{"compound": "reaction CH3C(C)C(CH)CH3* + O* → CH3C(C)C(C)CH3* + OH* on the Ru(0001) surface", "method": "RPBE//rev-vdW-DF2", "remark": "not checked against measurements", "ΔE_rxn (species adsorbed separately) [eV]": 0.40}
{"compound": "W(110) (clean surface)", "system": "reaction [C2H5S]* + HfCl4 → Cl* + [C2H5S]HfCl3* at a full inhibitor layer of diethyl sulfide (bound by Et2S → C2H5S* + C2H5*; 2.7 per nm²), surface cell area 1.48 nm²", "method": "rev-vdW-DF2//r2SCAN+rVV10", "remark": "not checked against measurements", "energy change of reaction from isolated reactants to adsorbed products [eV]": -0.42}
{"compound": "the reaction CH2C(O)CHCHCHC* → CH2C(O)CCHCHC* + H* on Rh(211)", "method": "rev-vdW-DF2", "remark": "not checked against measurements", "ΔE_rxn (species adsorbed separately) [eV]": -0.22}
{"compound": "amorphous HfO2 surface bearing 6.7 OH groups per nm²", "system": "reaction [C4H9S]* + Ru(EtCp)2 → EtCp* + [C4H9S]Ru(EtCp) (Ru(EtCp)2 = bis(ethylcyclopentadienyl)ruthenium) at a full inhibitor layer of butanethiol (bound by BuSH + OH* → C4H9S* + H2O; 3.3 per nm²), less one molecule per cell,, surface cell area 1.19 nm²", "method": "optB88-vdW//r2SCAN+rVV10", "remark": "not checked against measurements; one patch of a glass that a learned potential made; the separated products may be too high", "net reaction energy with reactants and products at infinite separation [eV]": 2.75}
{"compound": "elementary step Ni(acac)2* → Ni(CH3C(O)CHC(CH2)O)(acac)* + H* over Ni(111)", "system": "acac: acetylacetonate", "method": "r2SCAN+rVV10//rev-vdW-DF2", "remark": "this method puts whole depositions too far uphill; its magnetic state may differ from rev-vdW-DF2's", "ΔE_rxn (species adsorbed separately) [eV]": -0.62}
{"compound": "amorphous SiO2 surface bearing 4.1 OH groups per nm²", "system": "reaction O-H* + MoO2Cl2 → O-MoO2Cl* + HCl at a full inhibitor layer of butylphosphonic acid (bound by BuPO3H2 + OH* → PC4H10O3* + H2O; 3.4 per nm²), less one molecule per cell,, surface cell area 1.45 nm²", "method": "rev-vdW-DF2//r2SCAN+rVV10", "remark": "not checked against measurements; one patch of a glass that a learned potential made; the separated products may be too high; the slab has a lower form", "net reaction energy with reactants and products at infinite separation [eV]": -0.08}
{"compound": "the reaction CH2CHCH* → CHCHCH* + H* on Si-terminated hexagonal MoSi2(10-11)", "method": "RPBE//rev-vdW-DF2", "remark": "not checked against measurements", "ΔE_rxn (species adsorbed separately) [eV]": -0.32}
{"compound": "Mo((CH3)3CNH2)(NH2)* dissociation to Mo(NH2)* + (CH3)3CNH2* on β-Mo2N(001) (Mo/N-terminated)", "method": "optB88-vdW//rev-vdW-DF2", "remark": "this method puts whole depositions too far uphill", "ΔE_rxn (species adsorbed separately) [eV]": 0.08}
{"compound": "the reaction CH3CH* → CH2CH* + H* on Si-terminated NbSi2(10-12)", "method": "rev-vdW-DF2", "remark": "not checked against measurements", "ΔE_rxn (species adsorbed separately) [eV]": -0.06}
{"compound": "SiH* → H* + Si* on Cu(111)", "method": "RPBE//rev-vdW-DF2", "remark": "not checked against measurements", "ΔE_rxn (species adsorbed separately) [eV]": 0.30}
{"compound": "CH3I* dissociation to CH3* + I* on the Al3Sc(111) surface exposing both Al and Sc", "method": "r2SCAN+rVV10//rev-vdW-DF2", "remark": "not checked against measurements", "ΔE_rxn (species adsorbed separately) [eV]": -1.68}
{"compound": "CH* + O* → OH* + C* on the Mo(110) surface", "method": "RPBE//rev-vdW-DF2", "remark": "not checked against measurements", "ΔE_rxn (species adsorbed separately) [eV]": 1.26}
{"compound": "the reaction Ti(N(CH3)2)2Cl2* + AlH(CH3)2* → Ti(N(CH3)2)2Cl* + AlH(CH3)2Cl* on Al-terminated γ-TiAl(110)", "method": "optB88-vdW//rev-vdW-DF2", "remark": "this method puts whole depositions too far uphill; a bond is so stretched that an adsorbate may be little more than its pieces", "ΔE_rxn (species adsorbed separately) [eV]": 0.15}
{"compound": "CH3CHCHCCH* dissociation to CH3CCHCCH* + H* on the IrAl(110) surface exposing both Al and Ir", "method": "rev-vdW-DF2", "remark": "not checked against measurements", "ΔE_rxn (species adsorbed separately) [eV]": -0.08}
{"compound": "Si2N2O glass", "system": "reaction Si-N + HBr → Si-Br + H-N of one molecule with one Si-N bond, lowest located in a site search for this bond type", "method": "rev-vdW-DF2 on r2SCAN+rVV10 geometries", "remark": "the same calculation in r2SCAN+rVV10 missed its lab check on reaction energies; a learned potential made the glass", "ΔE_r with respect to the isolated gas molecule and the empty glass host (exothermic if < 0) [eV]": -0.69}
{"compound": "2×1-reconstructed Si(001) with rebonded SB steps, otherwise Cl-terminated", "system": "reaction CH3* + H* → CH4(g) (recombinative desorption) at two neighbouring rebonded atoms at a step's foot (Si-CH3 and Si-H), 4.73 nm² supercell", "method": "r2SCAN+rVV10", "remark": "not checked against measurements; a state with two lone dangling bonds may have a lower, spin-polarized form", "reaction energy including product desorption [eV]": 2.19, "reaction energy with products still adsorbed [eV]": 2.04, "desorption energy of the gas-phase product [eV]": 0.15}
{"compound": "CH3NC(CH2)NCH2* → CH3NCCH2* + CH2N* on Si-terminated NiSi2(111)", "method": "rev-vdW-DF2", "remark": "not checked against measurements", "ΔE_rxn (species adsorbed separately) [eV]": 0.39}
{"compound": "hydroxylated α-Al2O3(0001), with 15.3 bridging OH per nm²", "system": "reaction O-H* + O-Si(OEt)3* → (O)2Si(OEt)2* + EtOH (later ligand exchange; following O-H* + Si(OEt)4 → O-Si(OEt)3* + EtOH; the grafted Si is bonded to one O of the surface), 1.37 nm² cell", "method": "RPBE//r2SCAN+rVV10", "remark": "not checked against measurements", "reaction energy including product desorption [eV]": 0.23, "energy change of reaction to the separated products at the most favorable site identified [eV]": 0.17, "reaction energy with products still adsorbed [eV]": 0.24, "desorption energy of the gas-phase product [eV]": -0.02}
{"compound": "amorphous InGaZnO4 with 6.9 OH groups per square nanometer", "system": "reaction O-H* + O-Zr(C5H5)(NMe2)2* → (O)2Zr(C5H5)(NMe2)* + HNMe2 (later ligand exchange; following O-H* + ZrCp(NMe2)3 → O-Zr(C5H5)(NMe2)2* + HNMe2; the grafted Zr is bonded to two O of the surface), 1.16 nm² supercell", "method": "RPBE//r2SCAN+rVV10", "remark": "not checked against measurements; one patch of a glass that a learned potential made", "energy change of reaction to the separated products at the most favorable site identified [eV]": 0.16}
{"compound": "dissociation of adsorbed CH3C(O)CC(CH3)O into adsorbed CH3C(C)O and adsorbed CH3CO on the Ru/Si-terminated (110) surface of CsCl-type RuSi", "method": "optB88-vdW//rev-vdW-DF2", "remark": "not checked against measurements", "ΔE_rxn (species adsorbed separately) [eV]": 0.61}
{"compound": "hydrogenated amorphous silicon carbide (a-SiC:H, 42 at.% H, Si40C44H60 cell)", "system": "reaction Si-H + HCl → Si-Cl + H2 of one molecule with one Si-H bond, evaluated at one typical 1.48 Å bond, with the attacked Si centre forming one Si–H bond (1.48 Å) and three Si–C bonds (1.92, 1.93, 2.03 Å), and the displaced H linked to 1 Si", "method": "PBE0-D3(BJ) on r2SCAN+rVV10 geometries", "remark": "the same calculation in r2SCAN+rVV10 missed its lab check on reaction energies; the glass is a bond-switching model", "ΔE_r (free gas + empty glass → reacted glass + free gaseous byproduct, < 0 if favorable) [eV]": -0.17}
{"compound": "Ir(c-C(CHCH3)CHCHCHCH)(CO)2* → Ir(CO)2* + c-C(CHCH3)CHCHCHCH* on Ir(111)", "method": "rev-vdW-DF2", "remark": "this method puts whole depositions too far uphill", "ΔE_rxn (species adsorbed separately) [eV]": -0.12}